DFT results

We ran r²SCAN+rVV10 on AlMe2Cl adsorbed on 4H-SiC(0001), with one H on each top Si atom (coverage 1.02 per nm², intact) and found that its net Bader charge on the adsorbate is -0.01 e and its vacuum level shift on adsorption is 0.28 eV. We ran r²SCAN+rVV10 on CF2 on an amorphous Al2O3 film surface with [OH] = 7.2 nm⁻² (molecular adsorption, coverage 0.90 nm⁻²) (remark: one small patch, and a learned potential made the glass; the surface is metastable, as it has a lower form; at best metastable, as a reacted form is lower in r2SCAN+rVV10; a bond of the surface opens) and found that its net Bader charge on the adsorbate is -0.23 e and its vacuum level shift on adsorption is 0.21 eV. We ran r²SCAN+rVV10 on CF2 adsorbed on the hydroxylated monoclinic ZrO2 (-111) surface (4.5 bridging OH/nm²) (molecular adsorption, coverage 0.75 nm⁻²) (remark: at best metastable, as a reacted form is lower in r2SCAN+rVV10) and found that its net Bader charge on the adsorbate is -0.12 e and its vacuum level shift on adsorption is 0.29 eV. We ran r²SCAN+rVV10 on HfCl4 adsorption on Si0.5Ge0.5(100), each dimer OH-terminated at Si and H-terminated at Ge, in an alternating (zigzag) arrangement along the row (molecular adsorption, coverage 0.82 nm⁻²) (remark: one random arrangement of the alloy) and found that its net Bader charge on the adsorbate is -0.06 e and its vacuum level shift on adsorption is 0.78 eV.